Simulation summary

When F on O's site next to La on Hf's site in HfO2 in Pca21 (charge +1, spin 1/2, on the O site with 3 Hf at a mean 2.10 Å, about C1 symmetry, nucleus: O with 3 Hf at 2.03 to 2.14 Å, 4.54 Å from the atom with the most spin) is calculated with HSE06 hybrid DFT (remark: a lower, rearranged state exists; the electron may be partly the host's own), the ¹⁷O isotropic hyperfine coupling constant is -2.81 MHz, the anisotropic ¹⁷O hyperfine coupling constant b (A∥ = a + 2b) is -3.39 MHz, the ¹⁷O NQCC is 1.52 MHz, the quadrupole asymmetry parameter is 0.68, the Voronoi atomic spin population ρ is 0.018 electrons and the integrated p spin density inside the atomic PAW sphere is 0.017 electrons.